Crystal  Symmetry  System  Functional  Remark  ΔEf [eV]
tetragonal MgNb2Ir3  P4/mmm, tetragonal  neutral Nb-on-Mg antisite (Nb_Mg), 24-atom cell, from the pure elements  PET-OMAD-S (machine-learned potential)  -  -0.38
monoclinic WMo8Pt3  P2/m, monoclinic  neutral Pt vacancy (V_Pt) (next to 12 Mo), 24-atom cell, from the pure elements  r2SCAN  -  4.11
Mo3Se3I  R-3  neutral Mo interstitial, 28-atom cell, from the pure elements  optB88-vdW  doubtful: it includes the strain energy of another functional's geometry  1.76
tetragonal ScAsS  P4/nmm, tetragonal  neutral S vacancy (V_S), 48-atom cell, from the pure elements  SevenNet-0 (machine-learned potential)  -  2.14
rhombohedral PbSnSSe  R3m, rhombohedral  neutral S vacancy (V_S) (next to 6 Pb), 32-atom cell, from the pure elements  r2SCAN  doubtful: it includes the strain energy of another functional's geometry  2.32
trigonal TaMo3S7Te  P3m1, trigonal  neutral Ta self-interstitial (Ta_i), 36-atom cell, from the pure elements  r2SCAN+SOC  doubtful: it includes the strain energy of another functional's geometry  1.80
Pb3SnS4  P-1  neutral Pb-on-Sn antisite, 32-atom cell, from the pure elements  PET-OMAD-S (machine-learned potential)  -  -0.17
triclinic InSbSTe2  P1, triclinic  neutral Sb-on-S antisite (Sb_S) (6-fold site), 30-atom cell, from the pure elements  MS0  doubtful: it includes the strain energy of another functional's geometry  1.11
Cs2BrClF2  I4mm  neutral Cs vacancy (site 1 of 2), 30-atom cell, from the pure elements  SevenNet-l3i5+D3(BJ) (machine-learned potential)  -  4.27
cubic MgY2Ag  Fm-3m, cubic  neutral Ag vacancy (V_Ag), 32-atom cell, from the pure elements  PET-OMat-S (machine-learned potential)  -  1.87
monoclinic Ga2AlN3  Cc, monoclinic  neutral Ga vacancy (V_Ga) (site 1 of 2), 36-atom cell, from the pure elements  r2SCAN+D4  -  7.72
monoclinic In2GaAlP4  Pm, monoclinic  neutral P self-interstitial (P_i), 32-atom cell, from the pure elements  r2SCAN  -  3.45
Ga3Al4P2As5  R3m  neutral Al-on-Ga antisite (site 1 of 3), 56-atom cell, from the pure elements  HSE06  doubtful: it includes the strain energy of another functional's geometry  -0.34
trigonal Ge7SiC4  P3m1, trigonal  neutral C vacancy (V_C) (site 4 of 4), 36-atom cell, from the pure elements  LDA  doubtful: it includes the strain energy of another functional's geometry  0.72
trigonal Sc3Au2CuZn3  P31m, trigonal  neutral Au vacancy (V_Au), 27-atom cell, from the pure elements  PET-MAD-S 1.6 (machine-learned potential)  doubtful: it relaxed to a cell whose proportions differ from the given one's by over 8%  2.14
orthorhombic TaNiP  Pnma, orthorhombic  neutral Ta vacancy (V_Ta), 24-atom cell, from the pure elements  PBEsol  -  1.60